2H-MoSe2 in P63/mmc, interstitial Mo by r²SCAN+rVV10 with HSE06 band edges (remark: further charges may be stable; The perfect crystal gains by a distortion that a defect or a carrier set off in another calculation, so it is probably unstable at 0 K, and these numbers are for the undistorted form) → charge-state transition level (3+/2+) referenced to the VBM 0.12 eV, charge-state transition level (3+/2+) under the CBM 1.35 eV, charge-state transition level (2+/+) referenced to the VBM 0.77 eV, charge-state transition level (2+/+) under the CBM 0.71 eV
diamond cubic elemental silicon in Fd-3m, #227, Ge$_\text{Si}$-V$_\text{Si}$ by HSE06 → binding energy of the complex (energy cost of separating the pair) for (Ge$_\text{Si}$-V$_\text{Si}$)$^{••}$ from Ge$_\text{Si}^{×}$ + V$_\text{Si}^{••}$ 0.25 eV, binding energy of the complex (energy cost of separating the pair) for (Ge$_\text{Si}$-V$_\text{Si}$)$^{•}$ from Ge$_\text{Si}^{×}$ + V$_\text{Si}^{•}$ 0.25 eV, binding energy of the complex (energy cost of separating the pair) for (Ge$_\text{Si}$-V$_\text{Si}$)$^{×}$ from Ge$_\text{Si}^{×}$ + V$_\text{Si}^{×}$ 0.22 eV, binding energy of the complex (energy cost of separating the pair) for (Ge$_\text{Si}$-V$_\text{Si}$)′ from Ge$_\text{Si}^{×}$ + V$_\text{Si}$′ 0.23 eV
Sr0.75Ca2.25SiO in Pnma, random alloy by HSE06 → calculated band gap 0.57 eV
Al2 F2 Ge1 O4 in Pnma, #62, point defect Ga$_\text{Ge}$ by r²SCAN with HSE06 band edges (remark: further charges may be stable) → charge-state transition level (0/-) referenced to the VBM 2.31 eV, charge-state transition level (0/-) under the CBM 4.15 eV
spinel MgRh$_2$O$_4$, (111) slab, terminated by half a plane of Rh over Mg, from the bulk band edges by r²SCAN → valence band maximum below the vacuum level 3.86 eV
famatinite-type Cu$_3$AsSe$_4$, dilute solid solution of silicon by r²SCAN (remark: it replaces As) → solution energy referenced to the solute chemical potential at saturation -0.09 eV, solute-induced volume change -8.6 Å³ per solute atom
ordered ZnTe$_{0.5}$Se$_{0.5}$ in P-4m2, #115, Zn$_\text{i}$ migration, ion charge: 2, path: the easiest that leads in all three directions by r²SCAN+rVV10 on a learned potential's paths → energy barrier for 3D migration 0.66 eV
SrNb4O6 in P4/mmm, (100) surface, ending in Nb3O3 over SrNbO3 by r²SCAN → work function φ 2.92 eV
HfVO4 in I41md, (100) surface, ending in O over O and Hf2V2O4 by r²SCAN+U → Δz of surface O (positive away from the slab center) -0.22 Å
orthorhombic iron disulphide, point defect Se$_\text{S}$, Δμ at the growth limit of lowest defect ΔH$_f$ by r²SCAN with HSE06 band edges → formation energy (charge 0, Fermi level at VBM) 0.25 eV
Mg3 Se2 Te1 in Cc, #9, (33-1) slab, terminated by Mg$_2$TeSe$_2$ over Mg, from the bulk band edges by HSE06 → valence band maximum below the vacuum level 6.48 eV
alpha-Al2O3 in R-3c, vacancy of O next to a vacancy of O by HSE06 → charge-state transition level (0/-) referenced to the VBM 7.10 eV, charge-state transition level (0/-) under the CBM 1.00 eV, charge-state transition level (-/2-) referenced to the VBM 7.50 eV, charge-state transition level (-/2-) under the CBM 0.61 eV